## clean p(2×2)-reconstructed Si0.5Ge0.5(100) surface with asymmetric dimers, C atom (bonded to O and 2 C, and to Ge of the surface) of intact adsorbed acetylacetone (enol), adsorbed at an areal density of 0.82/nm²
r2SCAN ΔSCF on r2SCAN+rVV10 geometries results
remark: one random arrangement of the alloy
BE(C 1s) relative to E_vac of the surface prior to adsorption (single-line experimental calibration): 290.51 eV